GGA-PBEsol predicts that the (100) surface of CaSb2 (space group Cmcm) (4.6 Å film) has an E_vac − E_VBM of 3.88 eV.
GGA-PBE gives a (11-20)-oriented surface of CdInAlO4 (space group R3m, #160) (slab thickness = 8.4 Å) an E_vac − E_VBM of 5.83 eV.
PBE0@PBE gives a (11-20)-oriented surface of ordered Cd0.5Hg0.5S (space group R3m, #160) (slab thickness = 10.5 Å) an E_vac − E_VBM of 6.76 eV.
GGA-PBE predicts that the (100) surface of MgSiO3 (space group C2/m) (12.6 Å film) has an E_vac − E_VBM of 7.70 eV.
PBE0@PBE predicts that a sheet of HfSSe (space group P3m1, #156) (1 monolayer) (remark: doubtful: the k-mesh, or the interpolation on it, may be too coarse) has an E_vac − E_VBM of 6.52 eV.
HSEsol predicts that a sheet of PbSnBr6 (space group R3, #146) (1 monolayer) (remark: doubtful) has an E_vac − E_VBM of 7.73 eV.
PBE+D3(BJ) predicts that a sheet of HfPt3S3Se5 (space group Pm) (1 layer) (remark: doubtful) has an E_vac − E_VBM of 5.25 eV.
AM05 gives a (010)-oriented surface of SnSi2Ge3 (space group Imm2, #44) (H-capped slab of thickness 6.1 Å) an E_vac − E_VBM of 4.14 eV.
vdW-DF-cx gives a sheet of berndtite (SnS2) (space group P-3m1, #164) (1 monolayer) an E_vac − E_VBM of 6.82 eV. In the lab, SnS2 (P-3m1) shows an ionisation energy of 6.44 eV (single crystal, 300 K, slight surface contamination, possible band bending, XPS).
r2SCAN+D3(BJ) predicts that a sheet of GaGeTe (space group R-3m, #166) (1 monolayer) has an E_vac − E_VBM of 5.21 eV.
r²SCAN predicts that a (100)-oriented surface of Ge2Si (space group Imma, #74) (H-capped slab of thickness 7.9 Å) has an E_vac − E_VBM of 4.64 eV.
HSE03 gives a (010)-oriented surface of ordered Sc0.5Al0.5N (space group C2/m, #12) (slab thickness = 7.6 Å) an E_vac − E_VBM of 4.24 eV.
HSE06@PBE gives the (110) surface of zinc-blende SiGe (space group F-43m) (9.9 Å film, hydrogen-capped) an E_vac − E_VBM of 4.86 eV.
HSE06@PBE predicts that a sheet of bulk Janus 3R-MoSSe (layer count 3) (remark: doubtful) has an E_vac − E_VBM of 4.08 eV.
r2SCAN+rVV10 predicts that a (11-20)-oriented surface of ordered InP0.5Sb0.5 (space group P3m1, #156) (slab thickness = 8.9 Å) has an E_vac − E_VBM of 5.18 eV.
HSE06 gives a (100)-oriented surface of Pb4SnSe5 (space group I4/mmm, #139) (slab thickness = 8.6 Å) an E_vac − E_VBM of 4.74 eV.